DFT results

Calculations on MgCd2Sn (P4/mmm) with HSE06 yield a theoretical band gap E_g of 0.00 eV.
Calculations on orthorhombic Mo1 Si4 Ti2 W1 (Pmm2, no. 25) with HSE06 yield a theoretical band gap E_g of 0.00 eV.
With HISS+SOC, we obtain for tetragonal Cs1 Cu1 K4 O2 S1 (P4/mmm, no. 123) a theoretical band gap E_g of 3.21 eV.
With ωB97X, we obtain for tetragonal Se3 Sr4 Te1 (I4/mmm, no. 139) (at the lattice parameters of Ba4Se3Te) a theoretical band gap E_g of 7.10 eV.
With PBEsol+DMFT, we obtain for rhombohedral O6 Pb1 Ru1 Sc2 (R3, no. 146) (+2% (0001) biaxial strain) a theoretical band gap E_g of 0.44 eV.
Calculations on monoclinic Ag1 In1 O8 Te2 (C2/m, no. 12) with HSE03 yield a theoretical band gap E_g of 1.72 eV.
With PBEsol+DMFT, we obtain for tetragonal Fe1 Ni2 Pt1 (P4/mmm, no. 123) a theoretical band gap E_g of 0.00 eV.
Calculations on trigonal Ba2 F6 Zn1 (P-3m1, no. 164) (under uniaxial strain of +0.75% in the [0001] direction) with GGA-PBEsol yield a theoretical band gap E_g of 5.80 eV.
With WC, we obtain for tetragonal Fe1 Ge1 K2 Te4 (I-42m, no. 121) (under uniaxial strain of -1% in the [001] direction) (remark: doubtful: the gap is so narrow that the bands may be crossed or inverted) a theoretical band gap E_g of 0.06 eV.
Calculations on orthorhombic Al3 Ga1 N5 Y1 (Imm2, no. 44) with PBE0 yield a theoretical band gap E_g of 3.94 eV.
With HSE06, we obtain for trigonal C3 Hf1 Nb1 V1 (P-3m1, no. 164) a theoretical band gap E_g of 0.00 eV.
Calculations on Na2CdSnS4 (I-4) with LDA yield a theoretical band gap E_g of 1.74 eV.
With HSE06, we obtain for orthorhombic Ba2 S2 Se1 (Cmc2_1, no. 36) a theoretical band gap E_g of 2.62 eV.
With GLLB-SC, we obtain for tetragonal Ge1 Si2 (I4_1/amd, no. 141) a theoretical band gap E_g of 0.82 eV.
Calculations on hexagonal Co1 Pd5 (P-62m, no. 189) with HSE06 yield a theoretical band gap E_g of 0.00 eV.
With TASK, we obtain for trigonal O8 Te2 W1 (P-3m1, no. 164) a theoretical band gap E_g of 0.00 eV.
With optB86b-vdW, we obtain for orthorhombic Al1 Bi2 In1 (Pmmn, no. 59) (at the lattice parameters of InAlSb2) a theoretical band gap E_g of 0.00 eV.
Calculations on Sr5In (R32) with HSE06 yield a theoretical band gap E_g of 0.00 eV.
Calculations on Ba2ZrMnO6 (Fm-3m) with PBEsol+U (remark: not the ground state) yield a theoretical band gap E_g of 1.37 eV.
Calculations on monoclinic O3 W1 (P2_1/c, no. 14) (shear strain of +2.4% between the [001] and [010] directions) with EV93 yield a theoretical band gap E_g of 2.10 eV. In experiments on unstrained O3 W1 (phase not stated), the band gap is 2.7 eV (indirect, approximate).
With HSE06, we obtain for Hg2ZnSeTe2 (Imm2) (at 4.5 GPa) a theoretical band gap E_g of 0.59 eV.
Calculations on monoclinic C1 Si1 (C2/m, no. 12) with HSE06 yield a theoretical band gap E_g of 1.02 eV. In experiments on C1 Si1 (2H, P63mc), the band gap is 3.33 eV (indirect).
With B3LYP, we obtain for CdHgZn2Te4 (Cm) a theoretical band gap E_g of 1.21 eV.
Calculations on tetragonal Br4 I2 K2 Te1 (I4/m, no. 87) with r²SCAN-L yield a theoretical band gap E_g of 1.98 eV.